Simulation summary

According to r²SCAN+U shifted to the HSE06 gap, Cd2Mn(PO4)2 in No. 2 has a refractive index in the long-wavelength limit of 1.72, an optical dielectric constant of 2.96, an index of refraction at 589 nm of 1.74, a Δn(λ → ∞) of 0.033, a birefringence at 589 nm of 0.035 and a νd of 52.